{"formula": "β-Si3N4(0001) with 6.0 NH2 and 6.0 NH per nm²", "case": "reaction N-Zr(C5H5)(NMe2)2* + N2H4 → N-Zr(C5H5)(NMe2)(NHNH2)* + HNMe2 (co-reactant's ligand exchange; following N-H* + ZrCp(NMe2)3 → N-Zr(C5H5)(NMe2)2* + HNMe2; the grafted Zr is bonded to one NH of the surface), 1.50 nm² cell", "xc": "r²SCAN+rVV10", "saddle-point distance R(H···N) of the bond formed in the reaction [angstrom]": 1.25, "saddle-point distance R(Zr···N) of the bond formed in the reaction [angstrom]": 2.40, "saddle-point distance R(N···H) of the bond broken in the reaction [angstrom]": 1.32, "saddle-point distance R(Zr···N) of the bond broken in the reaction [angstrom]": 2.39, "lower bound on the imaginary frequency of the transition state [cm^-1]": 965}
{"formula": "α-Al₂O₃(0001) hydroxylated to 15.3 bridging OH/nm²", "case": "reaction O-H* + Si(NMe2)4 → O-Si(NMe2)3* + HNMe2 (first ligand exchange), simulation cell of area 1.37 nm²", "xc": "r²SCAN+rVV10", "saddle-point distance R(H···N) of the bond formed in the reaction [angstrom]": 1.05, "saddle-point distance R(Si···O) of the bond formed in the reaction [angstrom]": 2.20, "saddle-point distance R(O···H) of the bond broken in the reaction [angstrom]": 2.27, "saddle-point distance R(Si···N) of the bond broken in the reaction [angstrom]": 1.91}
{"formula": "α-cristobalite SiO₂(101) at a hydroxyl coverage of 4.9 nm⁻² (one OH per silanol Si)", "case": "reaction O-Zr(NMe2)(OH)2* + H2O → O-Zr(OH)3* + HNMe2 (co-reactant's ligand exchange; following O-H* + Zr(NMe2)4 → O-Zr(NMe2)3* + HNMe2 and then O-Zr(NMe2)3* + H2O → O-Zr(NMe2)2(OH)* + HNMe2 and then O-Zr(NMe2)2(OH)* + H2O → O-Zr(NMe2)(OH)2* + HNMe2; the grafted Zr is bonded to one O and one OH of the surface), simulation cell of area 1.63 nm²", "xc": "r²SCAN+rVV10", "saddle-point distance R(H···N) of the bond formed in the reaction [angstrom]": 1.51, "saddle-point distance R(Zr···O) of the bond formed in the reaction [angstrom]": 2.36, "saddle-point distance R(O···H) of the bond broken in the reaction [angstrom]": 1.09, "saddle-point distance R(Zr···N) of the bond broken in the reaction [angstrom]": 2.16, "lower bound on the imaginary frequency of the transition state [cm^-1]": 308}